Computed values

Calculations on the Re_{Al} defect in wurtzite aluminum nitride (net spin 2 μB at charge +2 and 1 μB at charge +1) with r²SCAN (remark: such energies were too low in their lab check) yield a vertical emission energy if radiative (electron capture at charge +2) of 2.27 eV, a vertical photoionization energy (electron release from charge +1) of 3.70 eV, a vertical emission energy if radiative (hole capture at charge +1) of 1.21 eV and a vertical photoionization energy (hole release from charge +2) of 2.64 eV.
With rev-vdW-DF2, we obtain for the reaction CHOH* → COH* + H* on Si/Ti-terminated C54-TiSi2(131) (axes a < b < c) a C-H distance in the transition state (breaking bond) of 1.65 Å, a magnitude of the transition state's imaginary frequency (rigid slab) of 1064 cm-1, a net Bader charge on the adsorbate in the transition state of -1.46 e and a zero-point correction to the forward barrier of -0.13 eV.
Calculations on the recoil ejection of HfCl from the surface of monoclinic-phase HfO2 (-111), bare, then loaded with HCl at 3.1 per square nanometre (kick along the outward normal to the group HfCl as a whole, which has 5 Hf-O bonds to the surface and whose Hf lies 2.47 Å below the highest atom, 1.31 nm² cell at 0 K, one trajectory after a recoil of 25.35 eV, the departing fragment being the kicked atoms with any ligands that hung on them, less any that have broken away) with r2SCAN molecular dynamics yield a rise of the departing fragment (at 98.8 fs) of 3.51 Å, a rise of the departing fragment (at 119.8 fs) of 4.01 Å, a rise of the departing fragment (at 143.8 fs) of 4.52 Å, a rise of the departing fragment (at 173.8 fs) of 5.02 Å, a rise of the departing fragment (at 205.3 fs) of 5.51 Å and a rise of the departing fragment (at 238.3 fs) of 6.01 Å.
With PBEsol on HSE06 geometries, we obtain for a F_{O}-F_{O} pair in alpha-alumina in #167 (charge +1, spin 1/2, about C2 symmetry, nucleus: F with 2 Al at 1.80 to 1.86 Å, part of the defect, 2.38 Å from the atom with the most spin, mean of 2 alike) (remark: this charge is never the stable one; in a test radical the isotropic part was over 25% off the all-electron value) an isotropic ¹⁹F hyperfine coupling a of 1399 MHz and an axial ¹⁹F hyperfine coupling b (A∥ = a + 2b) of 96.1 MHz.